Simulation summary

| formula | space group | system | theory | remark | result |
|---|---|---|---|---|---|
| TaVSe5 | Pm | - | PBEsol | - | net magnetization 0.10 μB per atom |
| Ta6AlSiC4 | P-6m2 | - | PET-OMat-S (machine-learned potential) | without LO-TO splitting | top zone-centre optical mode 644 cm⁻¹ |
| MgZn4O5 | I-4 | - | PBEsol | - | unit cell dimension a 7.207 Å; lattice parameter c 4.559 Å; crystallographic density D$_x$ 5.129 g cm⁻³; mean nearest-neighbour (NN) spacing 1.970 Å; distance from zinc to the closest atom in its first coordination shell 1.973 Å; maximum first-shell bond length around zinc 1.979 Å |
| ordered Hf$_{0.25}$Ti$_{0.75}$O$_2$ | Immm, No. 71 | +3.6% biaxial strain in (001), no Poisson relaxation | PBE | - | direction-averaged hole mass m$_h$ (harmonic mean) 2.613 m₀; energy difference ΔE with respect to the unstrained lattice 47.78 meV per atom; average in-plane stress (tensile positive) 17.78 GPa |
| Ag1 Ge1 Li1 S3 | P2$_1$, No. 4 | -1% biaxial strain parallel to (001) | GLLB-SC | - | theoretical E$_{gap}$ 3.02 eV |
| ordered Hf$_{0.75}$Ti$_{0.25}$S$_2$ | Pmm2, No. 25 | - | PBE | - | lowest zone-center optical phonon frequency (negative if imaginary) 44.47 cm⁻¹ |
| O4 Pd1 Pr2 | I4/mmm, No. 139 | - | WC | - | theoretical E$_{gap}$ 0.00 eV |
| ordered Sc$_{0.6}$In$_{0.2}$Ga$_{0.2}$N | R3m, No. 160 | - | PBE | - | average volume per atom 11.5 Å³ per atom |